With SevenNet-l3i5+D3(BJ) (machine-learned potential), we obtain for InGaS3 (R3c) an elastic constant C44 of 6.29 GPa, a Poisson's ratio (Hill average) of 0.413, a longitudinal speed of sound in a polycrystal of 4.353 km/s, a transverse speed of sound in a polycrystal of 1.675 km/s and an elastic Debye temperature of 207.3 K.